Computed values

## gas-phase EI fragmentation pathway Ca(O2CH)2 + e⁻ → [Ca(O2CH)]⁺ + O2CH + 2e⁻
PBE0-D3(BJ)//ωB97X-D3(BJ) results
remark: not checked against measurements
thermochemical threshold E_th(0 K): 11.06 eV

## the gas-phase dissociative ionization e⁻ + OsO2F2 → OsOF2⁺ + O + 2 e⁻
r²SCAN-D4//ωB97X-D3(BJ) results
remark: not checked against measurements
thermochemical threshold E_th(0 K): 14.72 eV

## gas-phase dissociative ionization e⁻ + Mo(NtBu)Cl2 → Mo(NtBu)Cl⁺ + Cl + 2 e⁻
r²SCAN-D4//ωB97X-D3(BJ) results
remark: not checked against measurements
thermochemical threshold E_th(0 K): 11.55 eV

## gas-phase reaction e + SiClBrI → SiBrI + Cl⁺ + 2e
ωB97M-V//ωB97X-D3(BJ) results
remark: not checked against measurements
thermochemical threshold E_th(0 K): 15.81 eV

## gas-phase dissociative electron attachment e⁻ + Ru(dmae) → Ru⁻ + dmae, dmae: 2-dimethylaminoethoxo
PBE0-D3(BJ)//ωB97X-D3(BJ) results
remark: not checked against measurements; a ground state's spin is unsure; an atom's spin-orbit lowering may be too small
thermochemical threshold E_th(0 K): 2.16 eV

## gas-phase EI fragmentation pathway Si(SiH3)3 + e⁻ → [Si(SiH3)2]⁺ + SiH3 + 2e⁻
PBE0-D3(BJ)//ωB97X-D3(BJ) results
remark: not checked against measurements
thermochemical threshold E_th(0 K): 10.54 eV

## gas-phase dissociative electron attachment e⁻ + ZrCl4(NCMe) → ZrCl4⁻ + MeCN, NCMe: acetonitrile
ωB97M-V//ωB97X-D3(BJ) results
remark: not checked against measurements
thermochemical threshold E_th(0 K): -0.97 eV

## the gas-phase dissociative ionization e⁻ + FeCpH(CO)2 → FeCpH(CO) + CO⁺ + 2 e⁻
B2GP-PLYP-D3(BJ)//ωB97X-D3(BJ) results
remark: not checked against measurements; the double hybrid and the other functionals disagree
thermochemical threshold E_th(0 K): 16.72 eV

## gas-phase reaction e + AgCl(CO) → Ag(CO) + Cl⁺ + 2e
B2GP-PLYP-D3(BJ)//ωB97X-D3(BJ) results
remark: not checked against measurements
thermochemical threshold E_th(0 K): 17.08 eV

## the gas-phase dissociative electron attachment e⁻ + CoI3 → CoI2⁻ + I
PBE0-D3(BJ)//ωB97X-D3(BJ) results
remark: not checked against measurements
thermochemical threshold E_th(0 K): -1.72 eV

## gas-phase ion-pair formation e⁻ + NbMe → Nb⁺ + CH3⁻ + e⁻
r²SCAN-D4//ωB97X-D3(BJ) results
remark: not checked against measurements; an atom's spin-orbit lowering may be too small
thermochemical threshold E_th(0 K): 9.57 eV

## capture of a free electron by vapor-phase InH2(NH3) with dissociation to InH2⁻ + NH3
PBE0-D3(BJ)//ωB97X-D3(BJ) results
remark: not checked against measurements
thermochemical threshold E_th(0 K): -0.73 eV

## the gas-phase dissociative electron attachment e⁻ + SiMe3(OMe) → SiMe2(OMe)⁻ + CH3
PBE0-D3(BJ)//ωB97X-D3(BJ) results
remark: not checked against measurements
thermochemical threshold E_th(0 K): 3.00 eV

## the gas-phase dissociative ionization e⁻ + WSCl3 → WSCl2 + Cl⁺ + 2 e⁻
CCSD(T)//ωB97X-D3(BJ) results
remark: not checked against measurements; some of this molecule's thresholds have a large triples correction; a ground state's spin is unsure
thermochemical threshold E_th(0 K): 16.66 eV

## the gas-phase ion-pair formation e⁻ + InMeF(dmp) → InMe(dmp)⁺ + F⁻ + e⁻, dmp: 3-dimethylaminopropyl
ωB97M-V//ωB97X-D3(BJ) results
remark: not checked against measurements
thermochemical threshold E_th(0 K): 7.04 eV

## gas-phase dissociative electron attachment e⁻ + BMe(OMe) → BMe + OCH3⁻
B2GP-PLYP-D3(BJ)//ωB97X-D3(BJ) results
remark: not checked against measurements
thermochemical threshold E_th(0 K): 3.28 eV